{"compound": "Pca21-phase HfO2 with V on 12.5% and vacancies on 3.12% of the cation sites, the vacancies compensating the dopant charge", "system": "cell and ions relaxed to zero stress, single Hf27V4O64 SQS cell, single-domain state, 1 along the long axis, 3 along P measured from the fluorite phase", "method": "HSE", "remark": "not checked against measurements", "piezoelectric charge coefficient (d33) [pm/V]": -6.6, "piezoelectric charge coefficient (d31) [pm/V]": -20.9, "piezoelectric charge coefficient (d32) [pm/V]": -1.4, "piezoelectric charge coefficient (d15) [pm/V]": -11.6, "piezoelectric charge coefficient (d24) [pm/V]": 6.2, "substrate-clamped piezoelectric response d33,f along c [pm/V]": -7.53}